[harmonic transition-state theory on r²SCAN+rVV10//rev-vdW-DF2] CuI* decomposition into Cu* + I* on aluminum-terminated θ-CuAl₂(001) with 6.2 C₂H₅ per nm² already adsorbed, in-plane cell area 1.46 nm² (remark: the same calculation in rev-vdW-DF2 missed its lab check on clean surfaces' barriers; the surface itself rearranges; the layer rearranges into a lower form than its reference; an adsorbed atom has sunk below the surface; the layer has a lower arrangement that the search missed; the barrier may be too high, as the path starts above the reactants' lowest state; the saddle has no imaginary mode on a rigid slab): log10 kb (s⁻¹ per site, unit coverages) at 300 °C = 4.4
[harmonic transition-state theory on RPBE//rev-vdW-DF2] reaction Rh(CH2CHCHCH2)(Cp)* → Rh(Cp)* + CH2CHCHCH2* on Rh(211) (remark: an adsorbate's ring lies on the surface, and has nearly left its metal; DFT didn't follow the whole path): log10 kb (s⁻¹ per site, unit coverages) at 300 °C = -2.0
[harmonic transition-state theory on RPBE//rev-vdW-DF2] dissociation Si₃H₈* → SiH₃SiH₂SiH₂* + H* on the mixed Ru/Si-terminated RuSi(110) surface (CsCl structure) precovered with 6.2 CO per nm², in-plane cell area 0.97 nm²: log10 kb (s⁻¹ per site, unit coverages) at 300 °C = 4.8, log10 γ (reaction probability per gas-phase collision with the surface, no blocking by the layer, 300 °C) = -12.8
[harmonic transition-state theory on r²SCAN+rVV10//rev-vdW-DF2] Si₂H₆* → SiH₃SiH₂* + H* step on a CoSi(100) slab with Co/Si termination and 3.2 Me-amd per nm² already adsorbed, 1.56 nm² cell, Me-amd: N,N'-dimethylacetamidinate (remark: the same calculation in rev-vdW-DF2 missed its lab check on clean surfaces' barriers; the layer rearranges into a lower form than its reference; the layer has a lower arrangement that the search missed; the slab's lower magnetic state isn't used): log10 kb (s⁻¹ per site, unit coverages) at 300 °C = 12.1
[harmonic transition-state theory on rev-vdW-DF2] the reaction Ru(EtCp)(dmpd)* → Ru(cyclo[C(CH2CH2)CHCHCHCH])(dmpd)* + H* on Ru(10-11), dmpd: 2,4-dimethylpentadienyl (remark: this method missed its lab check on barriers; an adsorbate's ring lies on the surface, and has nearly left its metal): log10 kb (s⁻¹ per site, unit coverages) at 300 °C = -24.7
[harmonic transition-state theory on r²SCAN+rVV10//rev-vdW-DF2] the reaction BH2OC(CF3)(CHC(CF3)(O))* → BHOC(CF3)(CHC(CF3)(O))* + H* on Ir(111) (remark: the same calculation in rev-vdW-DF2 missed its lab check on barriers; the path may not begin at the reactant's pose; no saddle was found on the path): log10 kb (s⁻¹ per site, unit coverages) at 300 °C = 11.3
[harmonic transition-state theory on rev-vdW-DF2] Cl transfer to the surface (SiHCl₃* → SiHCl₂* + Cl*) on the Si-terminated (112) slab of tetragonal MoSi₂ with a preadsorbed I layer of 5.6 atoms nm⁻², in-plane cell area 1.24 nm² (remark: this method missed its lab check on clean surfaces' barriers; the surface itself rearranges; the layer rearranges into a higher form than its reference, and a lower one may exist; the barrier may be too high, as the path starts above the reactants' lowest state; the search may have missed a lower arrangement of the layer): log10 kb (s⁻¹ per site, unit coverages) at 300 °C = 2.2
[harmonic transition-state theory on rev-vdW-DF2] MoO₂(a) → MoO(a) + O(a) on the Mo(110) surface with a preadsorbed carbon density of 7.1 atoms/nm², in-plane cell area 1.12 nm² (remark: this method missed its lab check on clean surfaces' barriers; the surface itself rearranges; the layer rearranges into a higher form than its reference, and a lower one may exist; the layer rearranges into a lower form than its reference; the layer has a lower arrangement that the search missed; the search may have missed a lower arrangement of the layer; may include a further rebuilding of the surface): log10 kb (s⁻¹ per site, unit coverages) at 300 °C = -6.2
[harmonic transition-state theory on r²SCAN+rVV10//rev-vdW-DF2] bond scission step Al(CH₃)₂Cl* → Al(CH₃)₂* + Cl* on the Al/Ni-terminated (110) facet of NiAl decorated with Al adatoms at 12.8 nm⁻², in-plane cell area 0.94 nm² (remark: the same calculation in rev-vdW-DF2 missed its lab check on clean surfaces' barriers; an adsorbed state may be short-lived; the surface itself rearranges; further bonds break past the saddle): log10 kb (s⁻¹ per site, unit coverages) at 300 °C = 11.0
[harmonic transition-state theory on rev-vdW-DF2] reaction SiH₂Cl₂* → SiHCl₂* + H* on Si-terminated NbSi₂(101̄2) precovered with 7.8 CH₃ per nm², in-plane cell area 1.53 nm² (remark: this method missed its lab check on clean surfaces' barriers; the surface itself rearranges; the layer rearranges into a higher form than its reference, and a lower one may exist; may include a further rebuilding of the surface; the barrier may be far too high, as the top wasn't joined to the reactant; no saddle, as the path falls straight to the products): log10 kb (s⁻¹ per site, unit coverages) at 300 °C = 2.3
[harmonic transition-state theory on rev-vdW-DF2] TiBr₄* + SiI₃* → TiBr₃* + SiBrI₃* on the Si-terminated C49-TiSi₂(021) surface, Miller indices referred to axes a < c < b (remark: this method missed its lab check on barriers; the surface itself rearranges; close to its periodic image, so may depend on the cell's size; only an estimate, as no saddle converged; further bonds break past the saddle): log10 kb (s⁻¹ per site, unit coverages) at 300 °C = 9.2